DFT results

Crystal & Case & Theory & Remark & E$_{ad}$ (negative values indicate attraction to the surface) [eV] \\
\hline
NF$_3$ adsorbed on amorphous SiO$_2$ functionalized with Si-CH$_3$ groups at 4.1 per nm² & molecular adsorption, coverage 0.69 nm⁻² & HSE06-D3//r2SCAN+rVV10 & not checked against measurements; one small patch, and a learned potential made the glass; at best metastable, as a reacted form is lower in r2SCAN+rVV10 & -0.20 \\
NH$_2$ on mono-Cl-terminated Si(100)-(2×1), both dimer atoms carrying one Cl each & molecular adsorption, coverage 0.85 nm⁻² & r2SCAN+rVV10 & not checked against measurements; at best metastable, as a reacted form is lower in r2SCAN+rVV10; a bond of the surface opens & -1.74 \\
InMe3 adsorbed on hydroxylated monoclinic HfO2(001), with 7.6 bridging OH per nm² & molecular adsorption, coverage 0.95 nm⁻² & HSE06-D3//r2SCAN+rVV10 & not checked against measurements & -1.28 \\
MeOH adsorbed on hydroxylated α-Al2O3(0001), with 15.3 bridging OH per nm² & molecular adsorption, coverage 0.73 nm⁻² & HSE06-D3//r2SCAN+rVV10 & not checked against measurements & -0.71 \\